Computed values

When the reaction [C7H17NO2Si]H* + MoO2Cl2 → [C7H17NO2Si]MoO2Cl* + HCl at a full inhibitor layer of (3-aminopropyl)triethoxysilane (bound by APTES + H* → SiC7H18NO2* + C2H6O; 1.4 per nm²) on amorphous SiO2 with 4.1 OH per nm² (1.45 nm² cell, gas at 10 Pa) is calculated with transition-state theory on r2SCAN+rVV10 (remark: not checked against measurements; one patch of a glass that a learned potential made; the slab has a lower form; with estimated vibrations), the log10 of the net rate per site in s⁻¹, ignoring competing reactions (250 °C) is -3.0, the log10 of the net rate per site in s⁻¹, ignoring competing reactions (400 °C) is -2.3 and the log10 of the net rate per site in s⁻¹, ignoring competing reactions (550 °C) is -1.9.